Simulation summary

When a neutral iron-site vacancy (V_{Fe}) in FeIr3 intermetallic (I4/mmm, no. 139) (Fe-rich growth conditions) is calculated with DFT (r2SCAN), the formation energy is 2.2 eV.
We ran DFT (r2SCAN) on a neutral oxygen-site vacancy (V_{O}) in cesium copper oxide CsCu3O2 (P-3m1, no. 164) (O-rich growth conditions) and found that its formation energy is 3.4 eV.
When a neutral sulfur-site vacancy (V_{S}) in Cd4SiS6 (Cc, no. 9) (S-rich growth conditions) is calculated with DFT (r2SCAN), the formation energy is 2.5 eV.
We ran DFT (r2SCAN) on a neutral N vacancy in Ti4CuN2 (R-3m) (N-rich) and found that its formation energy is 4.4 eV.
We ran DFT (r2SCAN) on a neutral oxygen-site vacancy (V_{O}) in magnesium mercury oxide MgHgO2 (R-3m, no. 166) (O-rich growth conditions) and found that its formation energy is 2.5 eV.
We ran DFT (r2SCAN) on a neutral gold-site vacancy (V_{Au}) in Ba3Ca2Au3 intermetallic (Cmcm, no. 63) (Au-rich growth conditions) and found that its formation energy is 1.9 eV.
When a neutral copper-site vacancy (V_{Cu}) in copper mercury tin sulfide Cu2HgSnS4 (I-42m, no. 121) (Cu-rich growth conditions) is calculated with DFT (r2SCAN), the formation energy is 0.8 eV.
We ran DFT (r2SCAN) on a neutral zinc-site vacancy (V_{Zn}) in kesterite-type CZTSe (Zn-rich growth conditions) and found that its formation energy is 1.6 eV.
When a neutral oxygen-site vacancy (V_{O}) in magnesium nickel oxide Mg7NiO8 (P4/mmm, no. 123) (O-rich growth conditions) is calculated with r2SCAN+U, the formation energy is 6.0 eV.
We ran DFT (r2SCAN) on a neutral O vacancy in Bi2WO6 (Pca21) (O-rich) and found that its formation energy is 3.9 eV.
When a neutral Sr vacancy in SrAg3Sb2 (C2/m) (Sr-rich) is calculated with DFT (r2SCAN), the formation energy is 3.2 eV.
When a neutral oxygen-site vacancy (V_{O}) in copper niobium oxide CuNbO3 (C2/m, no. 12) (O-rich growth conditions) is calculated with DFT (r2SCAN), the formation energy is 4.9 eV.
We ran DFT (r2SCAN) on a neutral gallium-site vacancy (V_{Ga}) in indium gallium arsenide InGa7As8 (F-43m, no. 216) (Ga-rich growth conditions) and found that its formation energy is 3.5 eV.
We ran DFT (r2SCAN) on a neutral zinc-site vacancy (V_{Zn}) in Zn5Se4S (R3m, no. 160) (Zn-rich growth conditions) and found that its formation energy is 3.6 eV.
We ran r2SCAN+rVV10 on a neutral Se vacancy in K2TeSe3 (P21/c) (Se-rich) and found that its formation energy is 0.9 eV.
We ran DFT (r2SCAN) on a neutral nitrogen-site vacancy (V_{N}) in strontium indium nitride SrInN (P4/nmm, no. 129) (N-rich growth conditions) and found that its formation energy is 0.4 eV.
When a neutral Zr vacancy in PbZrO4 (P2/c) (Zr-rich) is calculated with DFT (r2SCAN), the formation energy is 15.4 eV.
When a neutral manganese-site vacancy (V_{Mn}) in Heusler Ru2MnSi (Mn-rich growth conditions) is calculated with DFT (r2SCAN), the formation energy is 1.8 eV.
We ran DFT (r2SCAN) on a neutral O vacancy in CdZn2O3 (Cc) (O-rich) and found that its formation energy is 3.1 eV.
We ran DFT (r2SCAN) on a neutral sulfur-site vacancy (V_{S}) in thulium iridium sulfide Tm7IrS5 (Cmc21, no. 36) (S-rich growth conditions) and found that its formation energy is 4.6 eV.
We ran r2SCAN+rVV10 on a neutral sulfur-site vacancy (V_{S}) in LaGeS3 (P21/c, no. 14) (S-rich growth conditions) and found that its formation energy is 1.8 eV.
We ran r2SCAN+rVV10 on a neutral S vacancy in NaBiS2 (R-3m) (S-rich) and found that its formation energy is 2.4 eV.
When a neutral oxygen-site vacancy (V_{O}) in lanthanum aluminum oxide La3Al2O7 (I4/mmm, no. 139) (O-rich growth conditions) is calculated with DFT (r2SCAN), the formation energy is 6.4 eV.
We ran DFT (r2SCAN) on a neutral carbon-site vacancy (V_{C}) in hafnium aluminum carbide Hf2Al3C4 (P63/mmc, no. 194) (C-rich growth conditions) and found that its formation energy is 2.5 eV.